When a free-standing (111) film of 5 cation layers cut from monoclinic (P21/c) HfO2 (with 2 × (O replaced by 2 F) on each face per 49 Å² cell) is calculated with LDA on r2SCAN+rVV10 geometries (remark: not checked against measurements), the surface energy per unit area (mean of both faces, relative to the crystal and free HF and H2O at 0 K) is 0.17 J m-2, the energy with respect to the bulk monoclinic (P21/c) phase and isolated HF and H2O molecules at 0 K is 51.4 meV per cation, the ΔE per O → 2 F exchange vs. the bare slab (HF in, H2O out, negative if favorable) is -2.236 eV and the absolute vacuum-level difference between the two surfaces is 0.00 eV.

We ran HSE06 on r2SCAN+rVV10 geometries on a free-standing Hf0.5Zr0.5O2 slab (parent phase: monoclinic P21/c, orientation: (110), cation layers: 8) (plane-by-plane Hf/Zr ordering, uncovered surfaces) (remark: not checked against measurements) and found that its surface energy per unit area (mean of both faces) is 1.44 J m-2, its excess energy over the monoclinic bulk crystal (space group P21/c) is 429.0 meV per cation, its bulk energy difference ΔE, parent phase minus monoclinic (P21/c) phase is 0.1 meV per cation and its absolute vacuum-level difference between the two surfaces is 0.03 eV.